MgCu2SnTe3Se (space group Cm) by PET-OMat-S (machine-learned potential) -> shear modulus (Hill average) 17.77 GPa, Young's modulus (Hill average) 47.10 GPa, Poisson's ratio (Hill average) 0.325, longitudinal speed of sound in a polycrystal 3.623 km/s, transverse speed of sound in a polycrystal 1.844 km/s, elastic Debye temperature 200.1 K
La3Y3Zn3Al2Ga (space group Imm2) by MACE-MPA-0 (machine-learned potential) -> shear modulus (Hill average) 28.64 GPa, Young's modulus (Hill average) 72.89 GPa, highest zone-centre vibration of the computed cell 201.1 cm⁻¹, energy of mixing from LaYZnAl and LaYZnGa in the F-43m structure -1.052 meV/atom, Poisson's ratio (Hill average) 0.273, longitudinal speed of sound in a polycrystal 4.069 km/s
AuCd2AlSe4 (space group I-42m) by GGA-PBEsol -> shear modulus (Hill average) 15.87 GPa, Young's modulus (Hill average) 43.75 GPa, elastic constant C11 74.19 GPa, elastic constant C12 53.46 GPa, elastic constant C13 52.79 GPa
InBi2AsTa4O16 (space group P1) by MACE-MPA-0 (machine-learned potential) -> shear modulus (Hill average) 54.00 GPa, Young's modulus (Hill average) 135.6 GPa, highest zone-centre vibration of the computed cell 869.3 cm⁻¹, Poisson's ratio (Hill average) 0.256, longitudinal speed of sound in a polycrystal 4.487 km/s, transverse speed of sound in a polycrystal 2.571 km/s
BaY2O4 (space group Cmcm) by MACE-MPA-0 (machine-learned potential) -> shear modulus (Hill average) 50.49 GPa, Young's modulus (Hill average) 130.7 GPa, Poisson's ratio (Hill average) 0.294, longitudinal speed of sound in a polycrystal 5.608 km/s, transverse speed of sound in a polycrystal 3.028 km/s, elastic Debye temperature 396.6 K [observed: BaY2O4 (orthorhombic, Pnma): Young's modulus = 108 GPa]
HfZrMoAu (space group F-43m) by PET-OMat-S (machine-learned potential) -> shear modulus (Hill average) 53.35 GPa, Young's modulus (Hill average) 143.4 GPa, elastic constant C11 202.7 GPa, elastic constant C12 128.6 GPa, elastic constant C44 68.11 GPa, Poisson's ratio (Hill average) 0.344
K2MgCdAs2 (space group P-4m2) by BEEF-vdW -> shear modulus (Hill average) 16.90 GPa, Young's modulus (Hill average) 41.82 GPa, elastic constant C11 61.06 GPa, elastic constant C12 10.22 GPa, elastic constant C13 14.60 GPa
MnFeNi4Cu2N2 (space group I4/mmm) by MACE-MPA-0 (machine-learned potential) (remark: not the ground state) -> shear modulus (Hill average) 78.28 GPa, Young's modulus (Hill average) 204.1 GPa, highest zone-centre vibration of the computed cell 582.0 cm⁻¹, energy of mixing from MnNi2CuN and FeNi2CuN in the P4/mmm structure 1.028 meV/atom, Poisson's ratio (Hill average) 0.304, longitudinal speed of sound in a polycrystal 6.010 km/s
BaInAl (space group I4/mmm) by PET-OMAD-S (machine-learned potential) -> shear modulus (Hill average) 15.97 GPa, Young's modulus (Hill average) 40.00 GPa, elastic constant C11 51.14 GPa, elastic constant C12 2.95 GPa, elastic constant C13 23.01 GPa, elastic constant C33 46.35 GPa
MgPb2SSe2 (space group P3m1) by PET-OMat-S (machine-learned potential) -> shear modulus (Hill average) 25.33 GPa, Young's modulus (Hill average) 64.98 GPa, elastic constant C11 75.93 GPa, elastic constant C12 33.66 GPa, elastic constant C13 36.92 GPa, elastic constant C33 81.98 GPa
CuAgHgSnSe4 (space group I-4) by PET-MAD-S 1.6 (machine-learned potential) -> shear modulus (Hill average) 16.17 GPa, Young's modulus (Hill average) 43.95 GPa, highest zone-centre vibration of the computed cell 213.8 cm⁻¹, energy of mixing from Cu2HgSnSe4 and Ag2HgSnSe4 in the I-42m structure -2.605 meV/atom, Poisson's ratio (Hill average) 0.359, longitudinal speed of sound in a polycrystal 3.408 km/s
RbAlSi (space group P6_3/mmc) by GGA-PBEsol -> shear modulus (Hill average) 23.13 GPa, Young's modulus (Hill average) 56.38 GPa, elastic constant C11 103.0 GPa, elastic constant C12 31.69 GPa, elastic constant C13 5.17 GPa
Ru4HfSi3 (space group Im-3m) by GGA-PBEsol -> shear modulus (Hill average) 117.8 GPa, Young's modulus (Hill average) 307.3 GPa, highest zone-centre vibration of the computed cell 296.9 cm⁻¹, energy of mixing from RuSi and RuHf in the Pm-3m structure 24.05 meV/atom, Poisson's ratio (Hill average) 0.304, longitudinal speed of sound in a polycrystal 6.340 km/s
BaSr3Ag4Sb4 (space group C2/m) by PET-OMat-S (machine-learned potential) -> shear modulus (Hill average) 23.62 GPa, Young's modulus (Hill average) 59.08 GPa, Poisson's ratio (Hill average) 0.251, longitudinal speed of sound in a polycrystal 3.416 km/s, transverse speed of sound in a polycrystal 1.970 km/s, elastic Debye temperature 209.6 K
Mg2ZrO4 (space group Imma) by MACE-MPA-0 (machine-learned potential) -> shear modulus (Hill average) 69.03 GPa, Young's modulus (Hill average) 177.8 GPa, Poisson's ratio (Hill average) 0.288, longitudinal speed of sound in a polycrystal 7.654 km/s, transverse speed of sound in a polycrystal 4.178 km/s, elastic Debye temperature 602.1 K
TaVB4 (space group P6/mmm) by PET-OMAD-S (machine-learned potential) -> shear modulus (Hill average) 198.8 GPa, Young's modulus (Hill average) 473.2 GPa, elastic constant C11 554.0 GPa, elastic constant C12 89.21 GPa, elastic constant C13 162.1 GPa, elastic constant C33 371.2 GPa